rhombohedral ordered In₀.₁₂₅Ga₀.₃₇₅Al₀.₅P (R3m) by DFT-LDA → theoretical band gap 1.12 eV
RbLiGa2S4 (I-4), +3% biaxial strain in the (100) plane, other dimensions held by DD-RSH-CAM → theoretical band gap 4.19 eV
Zn2SSe (P-4m2) by RS-DDH → theoretical band gap 2.78 eV
orthorhombic yttrium scandate (Imma), at a pressure of 10 GPa by r²SCAN0 → theoretical band gap 6.60 eV [experiment: YScO3 (amorphous): band gap = 6.0 eV (film)]
ScZrTi2P2 (I4mm) by r²SCAN → theoretical band gap 0.00 eV
tetragonal Sr₂AgAu₄Sb₃ (P4̄m2) by MN15-L → theoretical band gap 0.00 eV
orthorhombic Ag₃Cu (Pmm2) by HSE → theoretical band gap 0.00 eV
tetragonal Ca₄PbTe₅ (I4/mmm) by optB88-vdW → theoretical band gap 1.35 eV
monoclinic ordered In₀.₂₅Al₀.₇₅P₀.₅Sb₀.₅ (Cm), -1% equibiaxial strain in (001) by HSE → theoretical band gap 1.48 eV
tetragonal zinc diarsenide (I4₁22), lattice parameters set to CdAs₂ values by SCAN (remark: doubtful: the gap is so narrow that the bands may be crossed or inverted) → theoretical band gap 0.06 eV [experiment: unstrained ZnAs2 (P21/c): band gap = 0.9 eV (298 K)]
GaAlB2N4 (R3m), -1% biaxial strain in the (0001) plane by r²SCAN50 → theoretical band gap 6.85 eV
tetragonal Li₂GaBSe₄ (I4̄), lattice parameters set to Li₂GaBS₄ values by SCAN+rVV10 → theoretical band gap 2.36 eV
Cu2CdO4 (I41/amd) by B3LYP+SOC → theoretical band gap 2.65 eV
monoclinic Sc₄GeSe₂S (P2/m) by HSE → theoretical band gap 0.00 eV
tetragonal HfAg (P4/nmm) by v2-sregTM → theoretical band gap 0.00 eV
orthorhombic PbCd₂S₃ (Imm2), +1.5% strain applied along the [001] axis by HSE → theoretical band gap 2.50 eV
rhombohedral ordered Hg₀.₂₅Zn₀.₇₅S₀.₇₅Se₀.₂₅ (R3m) by B3LYP → theoretical band gap 1.87 eV
PbGe5SiC (Pmm2) by r²SCAN+SOC → theoretical band gap 0.00 eV
cubic TaNiCu₄ (F4̄3m), lattice parameters set to TaPtCu₄ values by HISS → theoretical band gap 0.00 eV
K2MgZrS4 (P2/m) by HSE → theoretical band gap 2.13 eV
BaYNi2Si2 (P4mm) by HSE (remark: doubtful: it relaxed to a cell whose proportions differ from the given one's by over 8%) → theoretical band gap 0.00 eV
monoclinic Ca₂Zn₃Al (Cm) by HISS → theoretical band gap 0.00 eV
orthorhombic ordered In₀.₅Ga₀.₅BN₂ (Amm2), +1.2% strain applied along the [010] axis by DFT-LDA → theoretical band gap 1.89 eV
rhombohedral ordered Mg₀.₂Zn₀.₈Se (R3m) by HSE → theoretical band gap 2.53 eV